Calculated properties

With r2SCAN, we obtain for a (11-20)-oriented Cu1 P1 Y1 surface (No. 187) (5.8 Å thick film) a density of states within about 0.2 eV of the Fermi level of 0.430 states/eV per atom.